| Compound | Symmetry | Functional | Remark | Density of states within about 0.2 eV of the Fermi level [states/eV per atom] |
|---|---|---|---|---|
| tetragonal CoCu3Sb2 | P4mm, no. 99 | r²SCAN | doubtful | 0.560 |